Computed values

DFT-PBEsol run on hexagonal iron germanide [P6/mmm, hexagonal], biaxially strained by +1.5% in the (10-10) plane finished: net moment = 0.67 μB per atom [experiment: unstrained FeGe (B20, P213): saturation moment per atom = 0.5 μB (bulk, field-saturated helimagnet)]